Calculated properties

PBEsol gives the (100) surface of SrNbIr (P4/nmm) (9.1 Å film) a DOS near EF (about ±0.2 eV) of 1.178 states/eV per atom.
MACE-MPA-0 (machine-learned potential) predicts that Mg2Ag2BiSb (magnesium silver bismuth antimonide) (Imma, orthorhombic) has an enthalpy of formation of -0.2 eV per atom.
r2SCAN+rVV10 predicts that a silver-for-lead substitution in PbTi3O7 (lead titanium oxide) (P21/m, monoclinic) (1 out of 4) has a net μ_spin per cell of 1 μB and a maximum atom-resolved spin moment of 0.422 μB.
HISS predicts that the (100) surface plane of NaMg2AlS4 (sodium magnesium aluminum sulfide) (I-42m, tetragonal) (12.0 Å thick film) has a computed lowest direct band-gap energy E_dir of 3.602 eV.
HISS predicts that the Pb3SeSn2Te4 (100) surface (I4/mmm, tetragonal) (8.9 Å thick film) has a conduction band minimum below the vacuum level of 3.9 eV.
PBEsol+DMFT predicts that an indium-for-nickel substitution in CrB-type BNi (1 out of 12) has a largest persistent d-electron local moment in the paramagnet of 0.055 μB and a largest instantaneous d-shell moment m_inst of 1.059 μB.
HSE06 predicts that As2In5P2Sb (Cm, monoclinic) has a computed widest band gap in the vicinity of the Fermi level of 0.428 eV and a computed gap between the highest occupied and lowest unoccupied levels of 0.428 eV.
HSE06 predicts that a (100) surface slab of Al2BP3 (≈7-Å-thick layer, indices in the ordered crystal's lattice basis) has an ionisation energy of 6.1 eV.